- ordered Hf0.25Zr0.75O2 (space group Pm, No. 6): r²SCAN+D3(BJ) (remark: doubtful: it includes the strain energy of another functional's geometry) energy of mixing from HfO2 and ZrO2 in the Pnma structure 0.340 meV/atom